Calculated properties

Formula	Space group	Case	Method	Remark	Result
monoclinic lutetium scandium hafnium nitride Lu<sub>3</sub>ScHfN<sub>4</sub>	Cm, No. 8	shear strain of +1.5% between the [010] and [100] directions	r2SCAN	-	density of states within about 0.2 eV of the Fermi energy 0.310 states/eV per atom; strain energy 1.091 meV/atom; shear stress τ 1.593 GPa
tetragonal vanadium palladium telluride VPd<sub>5</sub>Te	P4/mmm, No. 123	+1.5% [001] uniaxial strain	HSE06	-	magnetic moment 0.00 Bohr magnetons per atom
tetragonal Ti<sub>2</sub>CrCoPt<sub>2</sub>Al<sub>2</sub>	P4mm, No. 99	-	r2SCAN	doubtful	magnetic moment 0.15 Bohr magnetons per atom
monoclinic vanadium platinum telluride VPtTe<sub>4</sub>	P2/m, No. 10	-	SCAN	-	density of states within about 0.2 eV of the Fermi energy 0.394 states/eV per atom; degree of spin polarisation around E<sub>F</sub> 12.52 %; highest spin magnetic moment among all atomic sites 1.977 μB